Simulation summary

Task: estimate the DFT (r2SCAN) result for InGa5Sb6 (P3m1) (remark: without LO-TO splitting).
Answer: maximum zone-center phonon frequency (no LO-TO splitting) 221 cm^-1

Task: estimate the DFT-PBEsol result for HgZn3Se3Te (P3m1).
Answer: lowest Γ-point phonon frequency excluding acoustic modes (imaginary reported as negative) 19.47 cm^-1

Q: What does GFN1-xTB (tight binding) give for Cu4LiI5 (R-3m)?
A: The atomic volume is 24.6 Å^3/atom.

Task: estimate the MS2 result for InAlPAs (R3m) (+1% biaxial strain in the (0001) plane).
Answer: energy difference ΔE with respect to the unstrained lattice 2.322 meV per atom and mean biaxial stress (tension positive) 1.527 GPa

Q: What does PET-OMAD-S (machine-learned potential) give for SnGe5C2 (R3m) (-0.75% biaxial strain in the (0001) plane)?
A: The energy difference ΔE with respect to the unstrained lattice is 1.067 meV per atom and the mean biaxial stress (tension positive) is -1.283 GPa.

Task: estimate the PET-MAD-S 1.6 (machine-learned potential) result for Ca2In4Si3Ge (Cm).
Answer: atomic volume 24.7 Å^3/atom

Q: What does PET-OMAD-S (machine-learned potential) give for fluorite-type PtAl2 (Fm-3m) (-3.6% uniaxial strain along [001]) (remark: without LO-TO splitting)?
A: The maximum zone-center phonon frequency (no LO-TO splitting) is 330 cm^-1.

Q: What does DFT-PBEsol give for BaCaAu2Bi2 (P-3m1)?
A: The atomic volume is 28.4 Å^3/atom.

Task: estimate the DFT (LDA) result for In2GaAlP4 (Pm).
Answer: theoretical direct band gap 0.897 eV

Q: What does r2SCAN+rVV10 give for SnHf4O9 (C2)?
A: The atomic volume is 15.7 Å^3/atom.

Q: What does PET-OMAD-S (machine-learned potential) give for Li3BrICl (Cc) (+1.5% biaxial strain in the (100) plane)?
A: The energy difference ΔE with respect to the unstrained lattice is 1.212 meV per atom and the mean biaxial stress (tension positive) is 0.498 GPa.

Task: estimate the DFT (LDA) result for GaAl4PAs4 (Imm2).
Answer: bulk modulus K 77 GPa

Task: estimate the r2SCAN+rVV10 result for Sr4Pd4Sb3As (Imm2).
Answer: atomic volume 26.1 Å^3/atom

Task: estimate the SG4 result for NbPdGa (P-6m2).
Answer: N(E) within ~0.2 eV of EF 0.702 states/eV per atom and Fermi velocity averaged over the Fermi surface 2.660 10⁵ m/s

Task: estimate the WC result for Cs2SnCl3I (I4mm).
Answer: electron effective mass 0.27 m_0

Q: What does MACE-MPA-0 (machine-learned potential) give for LiMn2GaO4 (I-42m) (remark: not the ground state)?
A: The Hill-averaged shear modulus GH is 36.23 GPa, the polycrystalline Young's modulus (Hill) is 96.35 GPa, the single-crystal elastic constant C11 is 119.6 GPa, the single-crystal elastic constant C12 is 73.54 GPa, the single-crystal elastic constant C13 is 85.41 GPa and the single-crystal elastic constant C33 is 123.3 GPa.

Task: estimate the DFT (r2SCAN) result for RuTeSe (Pmn21).
Answer: ρ_calc 8.206 g/cc, mean NN distance 2.543 Å, cell parameter a 3.913 Å, lattice parameter b 5.112 Å, unit-cell edge length c 6.225 Å and average Ru-site bond length (6 nearest neighbors) 2.567 Å

Task: estimate the rVV10 result for Ga6Se5S (P3m1) (at 3 GPa).
Answer: theoretical VBM–CBM gap 0.45 eV

Q: What does HSE06+D3(BJ) give for phosphorus trifluoride (Ama2)?
A: The theoretical VBM–CBM gap is 7.23 eV.

Task: estimate the DFT-PBEsol result for YCuInGa4 (P4/mmm).
Answer: N(E) within ~0.2 eV of EF 0.388 states/eV per atom, Hill-averaged shear modulus GH 30.14 GPa, polycrystalline Young's modulus (Hill) 80.08 GPa, single-crystal elastic constant C11 118.2 GPa, single-crystal elastic constant C12 54.41 GPa and single-crystal elastic constant C13 53.80 GPa

Task: estimate the DFT-PBEsol result for MgBiO3 (R-3) (+2% biaxial strain in the (10-10) plane, other dimensions held).
Answer: lowest Γ-point phonon frequency excluding acoustic modes (imaginary reported as negative) 96.40 cm^-1

Q: What does DFT-PBEsol give for AlBiTe2 (C2/c)?
A: The heat of formation is -0.19 eV per atom.

Q: What does PBEsol+D3 give for AuAlSe2 (C2/c)?
A: The electron effective mass is 0.18 m_0.

Task: estimate the SevenNet-0 (machine-learned potential) result for WVGe2Si2 (Cm).
Answer: lowest Γ-point phonon frequency excluding acoustic modes (imaginary reported as negative) 93.54 cm^-1